Simulation summary

formula & space group & theory & remark & ΔH_mix relative to Sn3GeTe4 (P4/mmm) and Sn3GeSe4 (P4/mmm) [meV atom⁻¹] \\
\hline
ordered Sn0.75Ge0.25Te0.625Se0.375 & Immm & PET-OMAD-S (machine-learned potential) & doubtful: the cell and its end members may not have kept one structure & 12.29 \\